{"formula": "wurtzite AlN", "sg": "P6_3mc, no. 186", "case": "calcium–sulfur defect pair (Ca_{Al}–S_{N}), charge +1, spin 1/2, about Cs symmetry, nucleus: Al with 4 N at 1.85 to 1.97 Å, 1.97 Å from the atom with the most spin", "xc": "HSE06", "remark": "the isotropic part lacks core polarization", "smallest-magnitude principal component of A(²⁷Al) [MHz]": -16.4, "²⁷Al principal hyperfine constant Aii (middle in magnitude) [MHz]": -18.4, "largest-magnitude principal value of the ²⁷Al hyperfine tensor [MHz]": -19.2}
{"formula": "α-Al2O3", "case": "fluorine–germanium defect pair (F_{O}–Ge_{Al}), charge -1, spin 1/2, about C1 symmetry, nucleus: Al with 6 O at 1.87 to 2.03 Å, 3.03 Å from the atom with the most spin", "xc": "HSE06", "remark": "this charge is never the stable one; the isotropic part lacks core polarization", "smallest-magnitude principal component of A(²⁷Al) [MHz]": 15.0, "²⁷Al principal hyperfine constant Aii (middle in magnitude) [MHz]": 15.0, "largest-magnitude principal value of the ²⁷Al hyperfine tensor [MHz]": 25.7}